Simulation summary

| Formula | Symmetry | Case | Theory | Remark | Result |
|---|---|---|---|---|---|
| reaction Ru(cyclo[CCHCHCHCHCH])(tmm)* → Ru(tmm)* + cyclo[CCHCHCHCHCH]* on Ru(0001) | - | tmm: trimethylenemethane | harmonic transition-state theory on optB88-vdW//rev-vdW-DF2 | the same calculation in rev-vdW-DF2 missed its lab check on barriers; an adsorbate's ring lies on the surface, and has nearly left its metal | log10(k_f/s⁻¹) at 200 °C 4.5; log10(k_f/s⁻¹) at 300 °C 6.0; log10(k_f/s⁻¹) at 400 °C 7.0 |
| α-cristobalite SiO2(101) at a single-silanol coverage of 4.9 groups/nm² | - | etch step (*O)3Hf(OH) + HF(g) + H2O(g) → (*O)3HfF + H2O(g) + H2O(g) (HF replacing OH, with H2O as the proton's relay; Hf in place of the reacting Si atom), 1.63 nm² surface cell | HSE06-D3(BJ)//r²SCAN+rVV10 | r2SCAN+rVV10 missed its lab check on barriers; a barrierless path may exist; the saddle may be that of another motion | energy of the transition state with respect to the infinitely separated reactants -1.32 eV |
| amorphous Ga-Zn oxide (Ga:Zn = 2:1) | - | O atom (bonded to 2 Ga and 1 Zn; 3.23 Å from the defect) at interstitial H (charge +1; as a hydroxyl; nearest metals Zn at 2.4 Å, Ga at 2.5 Å, Ga at 2.8 Å, Ga at 2.8 Å and Ga at 2.9 Å) | r²SCAN | such values missed their lab check; a learned potential made the glass; includes a lasting rearrangement of the glass | ¹⁷O C_Q 5.00 MHz; EFG asymmetry parameter η 0.61 |
| initially bare amorphous Al2O3 surface at an adsorbed HBr coverage of 2.7 nm⁻² | - | 1.11 nm² surface cell | HSE06//r²SCAN+rVV10 | a rebuilt layer, which a real surface needn't reach; one patch of a glass that a learned potential made | HOMO level of the slab's upper half relative to vacuum -8.06 eV; lowest unoccupied eigenvalue of the upper half of the slab, aligned to the vacuum level -2.75 eV |
| layered hexagonal Al0.67Sc0.33N co-doped with 2.08 cat% Zn and 2.08 cat% Si, held flat | - | unstressed, disorder represented by a single Al30Sc16SiZnN48 quasirandom cell | DFT-LDA | the same calculation in HSE06 missed its lab check | calculated band gap (counting any defect levels) 1.62 eV |
| hydroxylated anatase TiO2(001) at a terminal OH coverage of 4.7 nm⁻² | - | Zr atom (bonded to 4 Cl, and to 3 O of the surface) of intact adsorbed ZrCl4, coverage 0.78 × 10¹⁴ cm⁻² | r²SCAN on r²SCAN+rVV10 geometries | the real surface's full reconstruction is left out | Bader effective charge of zirconium in the ground state 2.53 e; Q_Bader of Zr (final state, incl. core-hole charge) 2.49 e; adsorbate Bader electron gain in the core-hole state (overstates charge transfer) 0.51 |
| ZnMgSe2 | P-4m2, #115 | Mn in an interstitial position (Mn_i), alloy with an ordered atomic arrangement | HSE | a lower state may be missing; this method missed its lab check on levels | FWHM at 300 K of the luminescence from hole capture by a centre of charge +1 0.55 eV |
| pristine MgO(100) | - | Cl atom (in Cl3Si; bonded to Si, and to Mg of the surface; Cl-Si 2.07 Å, Cl-surface Mg 2.68 Å) of the adsorbed product of the step Si2Cl6 → SiCl3* + SiCl3* (SiCl3 = trichlorosilyl), coverage 0.71 × 10¹⁴ cm⁻² | PBEsol ΔSCF on r²SCAN+rVV10 geometries | its lab check passed, but had no case like this; the product may have lower forms | Cl 2p3/2 binding energy (referenced to the vacuum level of the adsorbate-free surface, calibrated to one measured line) 204.93 eV |
| amorphous In-Zn oxide (In:Zn = 2:1) | - | O atom (bonded to 3 In; to 3 In and 1 Zn without the defect; 2.61 Å from the defect) at an O vacancy holding two H (charge +2; as one H on metal and a hydroxyl; the missing O was bonded to 4 In; nearest metals In at 2.1 Å, In at 2.3 Å, In at 2.3 Å, In at 2.7 Å and Zn at 3.7 Å) | r²SCAN | such values missed their lab check; a learned potential made the glass | ¹⁷O C_Q 4.69 MHz; EFG asymmetry parameter η 0.57 |
| hydroxylated monoclinic HfO2(-111) surface (2.3 terminal OH/nm², 2.3 bridging OH/nm²) | - | surface O atom (bonded to 3 Hf, and to Hf of the adsorbate; 1.1 Å below the adsorbate-free surface's top heavy atom) beside the adsorbed product of the step O-Hf(C5H5)(NMe2)2* + O → O-Hf(C5H5)(NMe2)(NMeCH2)* + OH (earlier: HfCp(NMe2)3 binds at O-H and loses NMe2 as HNMe2), coverage 0.76 × 10¹⁴ cm⁻² | r²SCAN+rVV10 | the product may have lower forms | O-Hf bond length (min) 2.20 Å; longest O-Hf bond distance 2.32 Å; oxygen–hafnium bond distance to the adsorbate 2.21 Å |
| initially bare CoSi2(111), ending in a Si-Co-Si trilayer, after adsorbing 3.6 Cl per nm² | - | 1.10 nm² cell | rev-vdW-DF2//r²SCAN+rVV10 | - | work function Φ 5.58 eV; shift in work function (ΔΦ) caused by the surface modification 0.28 eV |
| clean GaSb(110) | - | neutral Zn atom on Ga's site, 1.58 nm² cell | r²SCAN+rVV10 | - | Bader charge of Zn in the topmost layer 0.30 e; q_Bader(Zn), second atomic layer 0.30 e; third-layer Zn Bader charge 0.30 e; QTAIM charge of the Zn atom in the fourth atomic layer 0.31 e; Zn Bader charge, sixth atomic layer 0.31 e |